At the vdW-DF-cx level, trigonal cesium hexafluoromanganate(IV) (space group P-3m1) (biaxially strained by +2% in the (0001) plane, cell otherwise fixed) shows a largest spin moment on one atom of 2.624 μB.

According to rSCAN, tetragonal Ag$_5$Al$_2$ (space group I4/mmm) (at a pressure of 2.5 GPa) has a density of states within about 0.2 eV of the Fermi level of 0.219 states/eV per atom.

At the HSE06 level, orthorhombic ordered Ti$_2$PtSi$_{1.5}$Ge$_{0.5}$ (space group Amm2) shows a calculated band gap of 0.00 eV.

At the PBEsol+SOC level, tetragonal LaCoSn (space group P4/nmm) shows a density of states within about 0.2 eV of the Fermi level of 0.832 states/eV per atom, a largest spin moment on one atom of 0.676 μB and a largest orbital moment on one atom, in size of 0.054 μB.

According to HSE06+D3(BJ), monoclinic C$_5$F$_2$BrI$_2$N (space group P2$_1$/c) has a volume of 20.0 Å³ per atom.

According to OFR2, tetragonal Pd$_2$AgCu$_3$ (space group P4/mmm) has a density of states within about 0.4 eV of the Fermi level of 0.338 states/eV per atom.

At the SG4 level, cubic ZrNbMnFe (space group F-43m) (remark: without LO-TO splitting) shows a top optical phonon of 242 cm⁻¹.

At the GGA-PBEsol level, tetragonal ZrNbPt$_{12}$Sb$_2$ (space group I4/mmm) (remark: without LO-TO splitting) shows a top optical phonon of 201 cm⁻¹.